Formula; Symmetry; System; Method; Remark; Result
Y2Zr2O7; C2/m; N substituting for O (4-fold site), 1 in 21; DFT-r2SCAN; -; substitution energy E_sub 5.7 eV
Nb1 Si2 Ti3; Fmm2, orthorhombic; -; DFT (LDA); doubtful: it includes the strain energy of another functional's geometry; formation enthalpy -0.7 eV/atom
Ca2 Ga2 O5; Ima2, orthorhombic; point defect P_O (6-fold site), 1 out of 20; MACE-MPA-0+D3(BJ) (machine-learned potential); -; substitution energy E_sub 6.5 eV
Pd2 Sn3; P63/mmc, hexagonal; -; PET-OMat-S (machine-learned potential); -; average volume per atom 22 Å³/atom
Au2 Mg1 Sc1 Si2(11-20) surface; P-6m2, hexagonal; slab thickness = 6.3 Å; TM; doubtful: it includes the strain energy of another functional's geometry; surface formation energy 1.5 J/m^2
Ru1 V7(100) surface; I4/mmm, tetragonal; slab thickness = 10.5 Å; r²SCAN+SOC; doubtful: it includes the strain energy of another functional's geometry; surface formation energy 2.8 J/m^2
ordered K0.25Na0.75H; Pm-3m, cubic; -; r²SCAN+D3(BJ); -; Debye temperature derived from elastic moduli 459.1 K
ordered Cd0.625Hg0.25Zn0.125S; Cm, monoclinic; neutral point defect V_Cd (site 3 of 5), 48-atom host supercell, chemical potentials taken from the elemental phases; r²SCAN+D3(BJ); doubtful: it includes the strain energy of another functional's geometry; E_form 4.5 eV
Br1 Na1 O2(010) surface; P21/c, monoclinic; slab thickness = 17.0 Å; r²SCAN+SOC; -; theoretical minimum direct energy gap 2.509 eV
Au2 Cu1 Sn3(110) surface; Cmcm, orthorhombic; slab thickness = 8.3 Å; r²SCAN+SOC; doubtful: it includes the strain energy of another functional's geometry; surface formation energy 0.8 J/m^2
thallous triiodide(010) surface; Pnma, orthorhombic; slab thickness = 9.3 Å; DFT-r2SCAN; -; surface formation energy 0.1 J/m^2
ordered InP0.5Sb0.5; P3m1, trigonal; neutral point defect In_P (site 2 of 3), cell size N_atoms = 36; DFT-HSE06; doubtful: the moment doesn't fit the electron count, so bands are partly filled on this k-mesh; "theoretical energy gap between occupied and unoccupied states 0.000 eV; net μ_spin per cell 1 μB; highest spin moment of any atom 0.133 μB"
Bi2 O8 Sb1 V1; I-4, tetragonal; -; vdW-DF3-opt1; doubtful; electron effective mass m* 2.99 m0
Pb1 Si3; P-4m2, tetragonal; point defect Al_Pb, 1 out of 8; DFT-PBEsol; -; substitution energy E_sub -0.6 eV
Ruddlesden-Popper distrontium titanate; I4/mmm, tetragonal; point defect W_Ti, 1 out of 9; GAM; doubtful: it includes the strain energy of another functional's geometry; substitution energy E_sub 3.9 eV
Nb1 Zr2; -; (100)-oriented slab, thickness of about 8 Å, with substitution of the outermost Nb by V; DFT-r2SCAN; -; theoretical E_g 0.0 eV
ordered CsYS1.5Te0.5(11-20) surface; P3m1, trigonal; slab thickness = 10.3 Å; r²SCAN+D3(BJ); doubtful: it includes the strain energy of another functional's geometry; surface formation energy 0.6 J/m^2
Ti2VAu; P42/mmc; Zr substituting for Ti, 1 in 16; PET-OMat-S (machine-learned potential); -; substitution energy E_sub 0.3 eV
Co1 In1 Sb1; F-43m, cubic; neutral point defect V_In, cell size N_atoms = 24; PBEsol+DMFT; -; "largest lasting magnetic moment of any d shell in the paramagnetic regime 0.288 μB; maximum short-time (τ = 0) d-shell moment 1.385 μB"
NiAs-type magnesium selenide(10-10) surface; -; slab thickness = 10.0 Å; DFT-r2SCAN; -; E_vac − E_VBM 6.4 eV
Cr3 N4 Nb4 W1; P4mm, tetragonal; neutral point defect V_Cr (site 3 of 3), 48-atom host supercell, chemical potentials taken from the elemental phases; DFT-r2SCAN; -; E_form 2.7 eV
Ca4 Cd3 Cu1 O8; I4/mmm, tetragonal; -; MACE-MPA-0 (machine-learned potential); -; formation enthalpy -1.9 eV/atom
CuC4N2H4Cl2; -; point defect Hg_Cu in a sheet, 1 out of 4; DFT-HSE06; -; conduction band minimum below the vacuum level 3.9 eV
Ni1 Zr3; Cmcm, orthorhombic; point defect Zn_Ni, 1 out of 6; DFT-HSE06; -; density of states N(E) averaged over approximately E_F ± 0.4 eV 0.837 states/eV per atom
L12 CrPt3; Pm-3m, cubic; -; PBEsol+DMFT; -; "largest lasting magnetic moment of any d shell in the paramagnetic regime 3.361 μB; maximum short-time (τ = 0) d-shell moment 3.643 μB"
nevskite (bismuth monoselenide); -; point defect Nb_Bi (site 1 of 3), 1 out of 18; DFT (LDA); doubtful: it includes the strain energy of another functional's geometry; substitution energy E_sub 0.5 eV
Ni2 Si2 Zr1; I4/mmm, tetragonal; point defect Sb_Si, 1 out of 10; PET-OMAD-S (machine-learned potential); -; substitution energy E_sub 1.7 eV
Cd2 Hg1 Te3; Pmn21, orthorhombic; -; Stillinger-Weber (force field); -; average volume per atom 34 Å³/atom
lithium borocarbide; P-6m2, hexagonal; -; GAM; -; bulk modulus B_0 149 GPa
Ag1 Al3 Ge2 Sc3; P31m, trigonal; neutral point defect Sc_Al, cell size N_atoms = 27; DFT-r2SCAN; -; density of states N(E) averaged over approximately E_F ± 0.4 eV 0.531 states/eV per atom
hexagonal tungsten silicide; -; point defect Sr_W, 1 out of 9; AM05; doubtful: it includes the strain energy of another functional's geometry; substitution energy E_sub 4.8 eV
MgHfBi; I4/mmm; Mo substituting for Hf, 1 in 10; DFT-HSE06; -; density of states N(E) averaged over approximately E_F ± 0.4 eV 0.346 states/eV per atom